{"formula": "HgCd2BeTe4", "sg": "I-42m", "xc": "rMS-RPBEl", "heat of formation [eV/atom]": -0.37}
{"formula": "TiNbFe4", "sg": "F-43m", "case": "neutral Fe-on-Ti antisite, 24-atom cell", "xc": "r2SCAN", "remark": "doubtful", "mean density of states in a window of roughly ±0.4 eV centred on EF [states/eV per atom]": 0.871, "spin polarisation near the Fermi level [%]": -5.43, "net magnetic moment of the simulation cell (spin only) [μ_B]": 33.56, "maximum local spin moment [μ_B]": 3.155}
{"formula": "Ba2CdAsBi", "sg": "Cmc21", "xc": "HSE06", "cell parameter a [Å]": 4.782, "lattice parameter b [Å]": 17.75, "c [Å]": 8.554, "ρ [g cm⁻³]": 6.137, "mean distance to the closest neighbouring atom [Å]": 3.037, "shortest interatomic distance [Å]": 2.801}
{"formula": "Ca2RhAgN", "sg": "P4/mmm", "case": "Zr substituting for Ca, 1 in 12", "xc": "PBEsol", "ΔE_sub [eV]": -0.09}